Within r2SCAN with HSE06 band edges, N vacancy in GaAlN2 (space group I-42d) (in the growth that favours it most) is found to have an E_form at the VBM (q = +3) of -0.86 eV, an E_form at the VBM (q = +2) of -0.35 eV, an E_form at the VBM (q = +1) of 0.35 eV, an E_form at the VBM (q = 0) of 3.82 eV, an E_form at the VBM (q = -1) of 7.74 eV and an E_form at the VBM (q = -2) of 12.58 eV.